| formula | space group | case | method | local spin population from Voronoi analysis [electrons] |
|---|---|---|---|---|
| diamond cubic Si | Fd$\bar{3}$m | Mn$_{\mathrm{i}}$ center, charge +1, spin 2, about C3v symmetry, nucleus: Si with 4 Si at 2.35 to 2.43 Å and 1 Mn at 2.78 Å, 2.78 Å from the atom with the most spin, mean of 3 alike | DD-PBE0 on HSE06 geometries | 0.000 |
| 4H-SiC | P6$_3$mc | B$_{\mathrm{i}}$ center, 4H polytype, charge +2, spin 1/2, about C3v symmetry, nucleus: Si with 4 C at 1.87 to 2.02 Å, 3.67 Å from the atom with the most spin, mean of 3 alike | PBEsol on HSE06 geometries | 0.018 |